{"formula": "TiNaK2OF5", "sg": "I4mm", "xc": "PBEsol", "mean electronic relative permittivity": 2.331, "long-wavelength refractive index (mean over directions)": 1.527, "birefringence (extraordinary less ordinary index)": 0.053}
{"formula": "bismuth tantalum selenide (BiTaSe4)", "sg": "I41/a", "xc": "PBEsol", "remark": "without LO-TO splitting", "top optical phonon [cm-1]": 257}
{"formula": "intermetallic MnAu2Ga", "sg": "Fm-3m", "case": "at the lattice parameters of MnCu2Ga", "xc": "PBEsol+DMFT", "largest lasting moment of a d shell in the paramagnet [μB]": 3.261, "largest instantaneous moment of a d shell [μB]": 3.436}
{"formula": "cesium rubidium sulfide (CsRbS)", "sg": "P42/mmc", "xc": "PBEsol", "volume [Å³/atom]": 40.4}